Compound & Space group & System & Functional & Remark & Energy of substitution [eV] \\
\hline
CsBeBr$_{3}$ & #160 & Se$_\text{Br}$, 1 in 27 & MACE-MPA-0+D3(BJ) (machine-learned potential) & - & 2.49 \\
rocksalt InTe & - & Fe$_\text{In}$, 1 in 16 & PBEsol & - & 1.25 \\
Nb$_{2}$PtSi$_{2}$ & #12 & Au$_\text{Pt}$, 1 in 6 & PBEsol & - & 1.56 \\
CaZrIr$_{4}$Si$_{4}$ & #123 & Bi$_\text{Si}$ (site 2 of 2), 1 in 16 & PET-MAD-S 1.6 (machine-learned potential) & - & 2.89 \\
Sb$_{2}$Se$_{2}$Te & #160 & As$_\text{Se}$ (6-fold site), 1 in 14 & rVV10 & - & 1.16 \\
MoAl$_{5}$ & #15 & Co$_\text{Al}$ (next to 9 Al and 3 Mo), 1 in 30 & HSE06 & doubtful: it includes the strain energy of another functional's geometry & -0.18 \\
NaAg3HfS4 & P-43m & Mg substituting for Na, 1 in 4 & r2SCAN & - & 1.91 \\
pyrite-type ZnO$_{2}$ & - & Mg$_\text{Zn}$, 1 in 16 & PET-OMat-S (machine-learned potential) & - & -2.85 \\
HfTi$_{3}$C$_{3}$N & #160 & Na$_\text{Hf}$, 1 in 4 & PET-OMat-S (machine-learned potential) & - & 5.02 \\
MgPd5Te & P4/mmm & I substituting for Te, 1 in 4 & r²SCAN+SOC & doubtful: it includes the strain energy of another functional's geometry & 1.38 \\
NbAu$_{2}$ & #191 & Sn$_\text{Nb}$, 1 in 9 & HSE06 & doubtful & 1.37 \\
TiMoS3Te & P3m1 & In substituting for Mo (next to 6 S), 1 in 6 & r²SCAN+D3(BJ) & - & 3.39 \\
Sc$_{10}$Sb$_{3}$Te$_{3}$ & #189 & Cl$_\text{Te}$, 1 in 6 & AM05 & doubtful: it includes the strain energy of another functional's geometry & 1.07 \\
CuCo$_{2}$Ge$_{2}$ & #13 & In$_\text{Ge}$ (9-fold site), 1 in 12 & r²SCAN+rVV10 & doubtful: it includes the strain energy of another functional's geometry & 0.59 \\
Cu2Sb-type MnAlGe & #129 & Cr$_\text{Mn}$, 1 in 8 & MS-PBEl & doubtful: it includes the strain energy of another functional's geometry & 0.20 \\
Zr$_{2}$Si & #140 & Cr$_\text{Si}$, 1 in 8 & PBEsol & - & 3.54 \\